Sr4AlTi3O12 (Im-3m) was studied in r²SCAN, where its volume equals 11.7 Å³ per atom.
The H_i defect in Sc2GaAlTe6 (#31) was studied in the study of a defect (r²SCAN, against HSE06's band edges), where its defect's formation energy in mid-gap, under the growth that favours it equals 1.62 eV.